Computed values

crystal; space group; theory; bulk resistivity at room temperature [micro-ohm cm]
tetragonal YIr2B2C; I4/mmm, No. 139; PBEsol; 14
tetragonal V3Ta5; P4/mmm, No. 123; r2SCAN; 28